Task: estimate the GFN1-xTB (tight binding) result for In3AlN4 (space group R3m) (+1.6% biaxial strain in the (0001) plane).
Answer: E(ε) − E(0) 3.548 meV/atom and mean in-plane stress (negative in compression) 2.161 GPa

Q: What does MACE-MPA-0 (machine-learned potential) give for orthorhombic MoZrNb2O8 (space group Pmm2, orthorhombic) (-3% uniaxial strain along [010])?
A: The E(ε) − E(0) is 5.330 meV/atom and the uniaxial tensile stress (negative in compression) is -5.007 GPa.

Task: estimate the GFN1-xTB (tight binding) result for rhombohedral ordered Sn0.2Si0.8 (space group R3m, rhombohedral) (-1.2% biaxial strain in the (0001) plane).
Answer: E(ε) − E(0) 3.211 meV/atom and mean in-plane stress (negative in compression) -1.749 GPa

Q: What does PET-OMat-S (machine-learned potential) give for monoclinic TiHfGeSi3 (space group C2, monoclinic) (+3% shear strain between [001] and [010])?
A: The E(ε) − E(0) is 3.077 meV/atom and the shearing stress is 2.096 GPa.

Task: estimate the PET-OMat-S (machine-learned potential) result for rhombohedral ordered Mg0.5Zn0.5O (space group R-3m, rhombohedral) (-1.5% biaxial strain in the (0001) plane).
Answer: E(ε) − E(0) 4.800 meV/atom and mean in-plane stress (negative in compression) -5.286 GPa

Task: estimate the PET-MAD-S 1.6 (machine-learned potential) result for CoPd3GeSi3 (space group Pm) (+2% biaxial strain in the (001) plane, other dimensions held).
Answer: E(ε) − E(0) 11.40 meV/atom and mean in-plane stress (negative in compression) 6.098 GPa

Task: estimate the PET-OMat-S+D3(BJ) (machine-learned potential) result for a sheet of TiBr3 (-0.75% biaxial strain in its plane).
Answer: E(ε) − E(0) 0.547 meV/atom and average in-plane stress σ2D (+ tensile, − compressive) -0.287 N/m

Q: What does DFT (PBEsol) give for hexagonal ordered W0.125Mo0.875N (space group P-6m2, hexagonal) (-2% uniaxial strain along [1-100])?
A: The E(ε) − E(0) is 7.251 meV/atom and the uniaxial tensile stress (negative in compression) is -11.66 GPa.

Task: estimate the PET-OMat-S (machine-learned potential) result for tetragonal SnPbSeTe (space group P4/mmm, tetragonal) (-1% biaxial strain in the (001) plane).
Answer: E(ε) − E(0) 2.314 meV/atom and mean in-plane stress (negative in compression) -1.201 GPa

Task: estimate the SevenNet-l3i5 (machine-learned potential) result for monoclinic Al8Cu2PtRu (space group C2, monoclinic) (+1% biaxial strain in the (001) plane).
Answer: E(ε) − E(0) 0.977 meV/atom and mean in-plane stress (negative in compression) 0.989 GPa

Task: estimate the MACE-MPA-0 (machine-learned potential) result for Cu2ZnSnS4 (space group I-42m) (+0.8% biaxial strain in the (100) plane).
Answer: E(ε) − E(0) 0.496 meV/atom and mean in-plane stress (negative in compression) 0.484 GPa

Task: estimate the PET-MAD-S 1.6 (machine-learned potential) result for rhombohedral ordered Mg0.5Hg0.5S (space group R3m, rhombohedral) (+3% biaxial strain in the (0001) plane, other dimensions held).
Answer: E(ε) − E(0) 16.96 meV/atom and mean in-plane stress (negative in compression) 3.504 GPa